First-principles data

With detailed balance with unit sticking on RPBE//rev-vdW-DF2, we obtain for SiF2 adsorbed on Si-terminated NiSi2(111) (remark: the same calculation in rev-vdW-DF2 missed its lab check on binding energies) a log10 of the desorption rate constant in s⁻¹ (200 °C) of 6.2, a log10 of the desorption rate constant in s⁻¹ (300 °C) of 8.0 and a log10 of the desorption rate constant in s⁻¹ (400 °C) of 9.2.
With detailed balance with unit sticking on optB88-vdW//rev-vdW-DF2, we obtain for SiH3N(CH3)2 adsorbed on Si-terminated hexagonal MoSi2(10-11) (remark: the same calculation in rev-vdW-DF2 missed its lab check on binding energies) a log10 of the desorption rate constant in s⁻¹ (200 °C) of 10.1, a log10 of the desorption rate constant in s⁻¹ (300 °C) of 11.3 and a log10 of the desorption rate constant in s⁻¹ (400 °C) of 12.1.
Calculations on cyclo[CH(SiCl3)CHCHCHCH] adsorbed on silicon-terminated C54-TiSi2(111) with detailed balance with unit sticking on optB88-vdW//rev-vdW-DF2 (remark: the same calculation in rev-vdW-DF2 missed its lab check on binding energies) yield a log10 of the desorption rate constant in s⁻¹ (200 °C) of 9.9, a log10 of the desorption rate constant in s⁻¹ (300 °C) of 11.5 and a log10 of the desorption rate constant in s⁻¹ (400 °C) of 12.5.
Calculations on SiH3Cl/Mo(321) with detailed balance with unit sticking on optB88-vdW//rev-vdW-DF2 (remark: the same calculation in rev-vdW-DF2 missed its lab check on binding energies; some starts fell apart, so it may be short-lived) yield a log10 of the desorption rate constant in s⁻¹ (200 °C) of -6.2, a log10 of the desorption rate constant in s⁻¹ (300 °C) of -2.3 and a log10 of the desorption rate constant in s⁻¹ (400 °C) of 0.5.
With detailed balance with unit sticking on optB88-vdW//rev-vdW-DF2, we obtain for Al/Rh-terminated RhAl(110) with adsorbed CH3CHCH2 (remark: the same calculation in rev-vdW-DF2 missed its lab check on binding energies) a log10 of the desorption rate constant in s⁻¹ (200 °C) of 7.4, a log10 of the desorption rate constant in s⁻¹ (300 °C) of 9.0 and a log10 of the desorption rate constant in s⁻¹ (400 °C) of 10.2.
With detailed balance with unit sticking on RPBE//rev-vdW-DF2, we obtain for HN(CH3)2/W(110) (remark: the same calculation in rev-vdW-DF2 missed its lab check on binding energies) a log10 of the desorption rate constant in s⁻¹ (200 °C) of 11.9, a log10 of the desorption rate constant in s⁻¹ (300 °C) of 12.8 and a log10 of the desorption rate constant in s⁻¹ (400 °C) of 13.3.
With detailed balance with unit sticking on rev-vdW-DF2, we obtain for Ni/Si-terminated NiSi(111) with adsorbed CH3CH2NHCH3 (remark: this method missed its lab check on binding energies) a log10 of the desorption rate constant in s⁻¹ (200 °C) of 1.6, a log10 of the desorption rate constant in s⁻¹ (300 °C) of 4.2 and a log10 of the desorption rate constant in s⁻¹ (400 °C) of 6.1.
With detailed balance with unit sticking on optB88-vdW//rev-vdW-DF2, we obtain for HCN/Ir(211) (remark: the same calculation in rev-vdW-DF2 missed its lab check on binding energies) a log10 of the desorption rate constant in s⁻¹ (200 °C) of -3.6, a log10 of the desorption rate constant in s⁻¹ (300 °C) of -0.1 and a log10 of the desorption rate constant in s⁻¹ (400 °C) of 2.3.
With detailed balance with unit sticking on r2SCAN+rVV10//rev-vdW-DF2, we obtain for Al/Co-terminated CoAl(110) with adsorbed N(CH3)3 (remark: the same calculation in rev-vdW-DF2 missed its lab check on binding energies; the slab's lower magnetic state isn't used) a log10 of the desorption rate constant in s⁻¹ (200 °C) of 7.2, a log10 of the desorption rate constant in s⁻¹ (300 °C) of 8.8 and a log10 of the desorption rate constant in s⁻¹ (400 °C) of 9.9.
With detailed balance with unit sticking on optB88-vdW//rev-vdW-DF2, we obtain for BHCl2/Rh(111) (remark: the same calculation in rev-vdW-DF2 missed its lab check on binding energies) a log10 of the desorption rate constant in s⁻¹ (200 °C) of -0.2, a log10 of the desorption rate constant in s⁻¹ (300 °C) of 2.7 and a log10 of the desorption rate constant in s⁻¹ (400 °C) of 4.7.
With detailed balance with unit sticking on r2SCAN+rVV10//rev-vdW-DF2, we obtain for AlHBr2 adspecies on the Al termination of Al3Ti(110) (remark: the same calculation in rev-vdW-DF2 missed its lab check on binding energies) a log10 of the desorption rate constant in s⁻¹ (200 °C) of -6.4, a log10 of the desorption rate constant in s⁻¹ (300 °C) of -2.3 and a log10 of the desorption rate constant in s⁻¹ (400 °C) of 0.5.
Calculations on Ru(tmm)(CO)3 adsorbed on Ru(10-11) (tmm: trimethylenemethane) with detailed balance with unit sticking on RPBE//rev-vdW-DF2 (remark: the same calculation in rev-vdW-DF2 missed its lab check on binding energies) yield a log10 of the desorption rate constant in s⁻¹ (200 °C) of 0.5, a log10 of the desorption rate constant in s⁻¹ (300 °C) of 3.8 and a log10 of the desorption rate constant in s⁻¹ (400 °C) of 6.1.
Calculations on atomic I adsorbate on the Al3Ta(110) surface with Al termination with detailed balance with unit sticking on RPBE//rev-vdW-DF2 (remark: the same calculation in rev-vdW-DF2 missed its lab check on binding energies) yield a log10 of the desorption rate constant in s⁻¹ (200 °C) of -12.3, a log10 of the desorption rate constant in s⁻¹ (300 °C) of -7.8 and a log10 of the desorption rate constant in s⁻¹ (400 °C) of -4.6.
Calculations on N/Ti-terminated TiN(100) with adsorbed CH3CH2CH2CH3 with detailed balance with unit sticking on r2SCAN+rVV10//rev-vdW-DF2 (remark: the same calculation in rev-vdW-DF2 missed its lab check on binding energies) yield a log10 of the desorption rate constant in s⁻¹ (200 °C) of 10.4, a log10 of the desorption rate constant in s⁻¹ (300 °C) of 11.3 and a log10 of the desorption rate constant in s⁻¹ (400 °C) of 11.8.
With detailed balance with unit sticking on rev-vdW-DF2, we obtain for Al(C2H5)2Cp adsorbed on Al-terminated γ-TiAl(110) (remark: this method missed its lab check on binding energies; some starts fell apart, so it may be short-lived) a log10 of the desorption rate constant in s⁻¹ (200 °C) of 7.1, a log10 of the desorption rate constant in s⁻¹ (300 °C) of 9.1 and a log10 of the desorption rate constant in s⁻¹ (400 °C) of 10.6.
With detailed balance with unit sticking on optB88-vdW//rev-vdW-DF2, we obtain for SiHCl3 adspecies on the Si termination of CoSi2(111) (remark: the same calculation in rev-vdW-DF2 missed its lab check on binding energies) a log10 of the desorption rate constant in s⁻¹ (200 °C) of 11.2, a log10 of the desorption rate constant in s⁻¹ (300 °C) of 11.9 and a log10 of the desorption rate constant in s⁻¹ (400 °C) of 12.4.
Calculations on Al/Sc-terminated Al3Sc(111) with adsorbed CH3CHCH2 with detailed balance with unit sticking on r2SCAN+rVV10//rev-vdW-DF2 (remark: the same calculation in rev-vdW-DF2 missed its lab check on binding energies) yield a log10 of the desorption rate constant in s⁻¹ (200 °C) of 7.4, a log10 of the desorption rate constant in s⁻¹ (300 °C) of 9.2 and a log10 of the desorption rate constant in s⁻¹ (400 °C) of 10.4.
With detailed balance with unit sticking on optB88-vdW//rev-vdW-DF2, we obtain for Al(iPr2AMD)Cl2 adsorbed on NiAl(110) with mixed Al–Ni termination (iPr-amd: N,N'-diisopropylacetamidinate) (remark: the same calculation in rev-vdW-DF2 missed its lab check on binding energies) a log10 of the desorption rate constant in s⁻¹ (200 °C) of 6.7, a log10 of the desorption rate constant in s⁻¹ (300 °C) of 9.0 and a log10 of the desorption rate constant in s⁻¹ (400 °C) of 10.6.
Calculations on PF3 adsorbed on Co(0001) with detailed balance with unit sticking on optB88-vdW//rev-vdW-DF2 (remark: the same calculation in rev-vdW-DF2 missed its lab check on binding energies) yield a log10 of the desorption rate constant in s⁻¹ (200 °C) of 1.6, a log10 of the desorption rate constant in s⁻¹ (300 °C) of 4.1 and a log10 of the desorption rate constant in s⁻¹ (400 °C) of 5.9.
Calculations on AlHI2 adspecies on the Al termination of RuAl(100) with detailed balance with unit sticking on RPBE//rev-vdW-DF2 (remark: the same calculation in rev-vdW-DF2 missed its lab check on binding energies) yield a log10 of the desorption rate constant in s⁻¹ (200 °C) of -2.5, a log10 of the desorption rate constant in s⁻¹ (300 °C) of 1.0 and a log10 of the desorption rate constant in s⁻¹ (400 °C) of 3.4.
Calculations on CH3F/Pt(111) with detailed balance with unit sticking on rev-vdW-DF2 (remark: this method missed its lab check on binding energies) yield a log10 of the desorption rate constant in s⁻¹ (200 °C) of 12.2, a log10 of the desorption rate constant in s⁻¹ (300 °C) of 12.4 and a log10 of the desorption rate constant in s⁻¹ (400 °C) of 12.6.
Calculations on CH3I adsorbed on Si/Ti-terminated Ti5Si3(0001) with detailed balance with unit sticking on optB88-vdW//rev-vdW-DF2 (remark: the same calculation in rev-vdW-DF2 missed its lab check on binding energies; the program warned about an electronic state; some starts fell apart, so it may be short-lived) yield a log10 of the desorption rate constant in s⁻¹ (200 °C) of 2.4, a log10 of the desorption rate constant in s⁻¹ (300 °C) of 4.5 and a log10 of the desorption rate constant in s⁻¹ (400 °C) of 6.0.
Calculations on a C2H2 surface species on ScSi(010) with Sc and Si in the topmost layer (axis lengths c < a < b) with detailed balance with unit sticking on r2SCAN+rVV10//rev-vdW-DF2 (remark: the same calculation in rev-vdW-DF2 missed its lab check on binding energies; the program warned about an electronic state) yield a log10 of the desorption rate constant in s⁻¹ (200 °C) of -6.0, a log10 of the desorption rate constant in s⁻¹ (300 °C) of -2.0 and a log10 of the desorption rate constant in s⁻¹ (400 °C) of 0.8.
With detailed balance with unit sticking on optB88-vdW//rev-vdW-DF2, we obtain for adsorbed CH3Br on β-phase Mo2N(001) with a mixed Mo–N termination (remark: the same calculation in rev-vdW-DF2 missed its lab check on binding energies) a log10 of the desorption rate constant in s⁻¹ (200 °C) of 6.0, a log10 of the desorption rate constant in s⁻¹ (300 °C) of 7.4 and a log10 of the desorption rate constant in s⁻¹ (400 °C) of 8.5.
Calculations on SiI3OC(CH3)(CHC(CH3)(O)) adsorbed on Si-terminated PtSi(011) (axes b < a < c) with detailed balance with unit sticking on RPBE//rev-vdW-DF2 (remark: the same calculation in rev-vdW-DF2 missed its lab check on binding energies; a lower, chelated state may have been missed) yield a log10 of the desorption rate constant in s⁻¹ (200 °C) of 10.9, a log10 of the desorption rate constant in s⁻¹ (300 °C) of 12.5 and a log10 of the desorption rate constant in s⁻¹ (400 °C) of 13.5.
Calculations on CH3CCH/Cu(111) with detailed balance with unit sticking on optB88-vdW//rev-vdW-DF2 (remark: the same calculation in rev-vdW-DF2 missed its lab check on binding energies) yield a log10 of the desorption rate constant in s⁻¹ (200 °C) of 4.0, a log10 of the desorption rate constant in s⁻¹ (300 °C) of 6.2 and a log10 of the desorption rate constant in s⁻¹ (400 °C) of 7.7.
With detailed balance with unit sticking on RPBE//rev-vdW-DF2, we obtain for adsorbed C2H2 on the Ru/Si-terminated (110) surface of CsCl-type RuSi (remark: the same calculation in rev-vdW-DF2 missed its lab check on binding energies) a log10 of the desorption rate constant in s⁻¹ (200 °C) of 6.2, a log10 of the desorption rate constant in s⁻¹ (300 °C) of 8.1 and a log10 of the desorption rate constant in s⁻¹ (400 °C) of 9.5.
Calculations on atomic I adsorbed on Si-terminated Mo3Si(110) with detailed balance with unit sticking on rev-vdW-DF2 (remark: this method missed its lab check on binding energies) yield a log10 of the desorption rate constant in s⁻¹ (200 °C) of -13.0, a log10 of the desorption rate constant in s⁻¹ (300 °C) of -8.3 and a log10 of the desorption rate constant in s⁻¹ (400 °C) of -5.0.
With detailed balance with unit sticking on r2SCAN+rVV10//rev-vdW-DF2, we obtain for IrCp(CO)2 adsorbed on Si-terminated IrSi(011) (axes b < a < c) (remark: the same calculation in rev-vdW-DF2 missed its lab check on binding energies) a log10 of the desorption rate constant in s⁻¹ (200 °C) of -9.8, a log10 of the desorption rate constant in s⁻¹ (300 °C) of -4.8 and a log10 of the desorption rate constant in s⁻¹ (400 °C) of -1.3.
Calculations on SiBrCl3 adspecies on the Si termination of TaSi2(10-12) with detailed balance with unit sticking on r2SCAN+rVV10//rev-vdW-DF2 (remark: the same calculation in rev-vdW-DF2 missed its lab check on binding energies) yield a log10 of the desorption rate constant in s⁻¹ (200 °C) of 12.3, a log10 of the desorption rate constant in s⁻¹ (300 °C) of 13.0 and a log10 of the desorption rate constant in s⁻¹ (400 °C) of 13.4.
With detailed balance with unit sticking on RPBE//rev-vdW-DF2, we obtain for the CH3I/TiSi(210) adsorption system (Si-terminated surface, crystal axes chosen so that b < c < a) (remark: the same calculation in rev-vdW-DF2 missed its lab check on binding energies) a log10 of the desorption rate constant in s⁻¹ (200 °C) of 12.4, a log10 of the desorption rate constant in s⁻¹ (300 °C) of 12.8 and a log10 of the desorption rate constant in s⁻¹ (400 °C) of 13.1.
Calculations on CH2CHCHO adsorbed on Ni(111) with detailed balance with unit sticking on r2SCAN+rVV10//rev-vdW-DF2 (remark: the same calculation in rev-vdW-DF2 missed its lab check on binding energies) yield a log10 of the desorption rate constant in s⁻¹ (200 °C) of -5.2, a log10 of the desorption rate constant in s⁻¹ (300 °C) of -1.1 and a log10 of the desorption rate constant in s⁻¹ (400 °C) of 1.7.